First-principles data

* InGaZnO4 (R3m) with Sb on 25% of the Zn sites (3.1×10²¹ cm⁻³), crystal with Ga and Zn in separate layers, periodic array of neutral dopants, at the undoped r2SCAN lattice, site symmetry 1, no spin-orbit coupling: HSE06 on r2SCAN geometries (remark: not checked against measurements; the host is distorted throughout the cell; another form is close in energy, and other methods may prefer it; the valence band edge is ill-defined) calculated mean in-gap impurity-band position ⟨EIB⟩ − E_VBM 1.24 eV, calculated in-gap impurity band minimum (energy above the VBM) 0.65 eV, calculated E_top − E_VBM for the impurity band in the gap 1.40 eV, degree of filling of the impurity band in the forbidden gap 100 %, in-gap IB weight on Sb 31 %, contribution from the neighbours of Sb to the impurity band in the band gap 52 %
* heavily germanium-doped AlP (F-43m, 1.5×10²¹ dopant atoms/cm³ on 6.25% of the phosphorus sites), periodic array of neutral dopants, at the undoped r2SCAN lattice, no spin-orbit coupling: LAK on r2SCAN geometries (remark: not checked against measurements; its carriers are neither clearly free nor bound; the valence band edge is ill-defined) calculated mean in-gap impurity-band position ⟨EIB⟩ − E_VBM 0.22 eV, calculated in-gap impurity band minimum (energy above the VBM) -0.05 eV, calculated E_top − E_VBM for the impurity band in the gap 0.48 eV, degree of filling of the impurity band in the forbidden gap 77 %, in-gap IB weight on Ge 31 %, contribution from the neighbours of Ge to the impurity band in the band gap 17 %